Compound & Symmetry & Case & Theory & Remark & Result & experiment \\
\hline
CrPt$_{3}$ & Pm-3m & in the unit cell of CrAu$_{3}$ & rVV10 & - & net moment 0.72 μB/atom & unstrained CrPt3 (Cu3Au type, Pm-3m): saturation moment per atom 0.545 μB (0 K, ordered state) \\
ordered Sn$_{0.4375}$Si$_{0.5625}$ & R3m & - & HSE & doubtful: it includes the strain energy of another functional's geometry & energy of formation 0.19 eV/atom & - \\
Ba$_{2}$Li$_{3}$P$_{3}$Sr & R32 & - & r²SCAN & doubtful & mean electronic relative permittivity 7.544; long-wavelength refractive index (mean over directions) 2.747 & - \\
As$_{6}$Ga$_{7}$P & I-4m2 & in the unit cell of Ga$_{7}$PSb$_{6}$ & HISS & - & calculated band gap 0.26 eV & - \\
ordered Sn$_{0.25}$Ge$_{0.125}$Si$_{0.625}$ & P-42m & +4.5% uniaxial deformation along [110] & HSE & - & calculated smallest direct gap 0.500 eV & - \\
Hg$_{2}$Mg$_{4}$S$_{3}$Te$_{3}$ & P1 & - & r2SCAN+D3(BJ)-ATM & - & energy of formation -0.94 eV/atom & - \\
ZrIrCoAl & F-43m & +2.4% biaxial strain in the (001) plane, other dimensions held & HSE & - & lowest optical phonon at the zone centre (negative if imaginary) 144.4 cm⁻¹ & - \\
scheelite-type barium molybdate & - & - & r²SCAN & - & lattice constant a 5.619 Å; lattice constant c 12.73 Å; density 4.913 g/cm³; mean distance to the nearest neighbour 1.937 Å & a = 5.56, c = 12.76 Å (scheelite), density 5.01 g/cm³ (tetragonal, 298 K) \\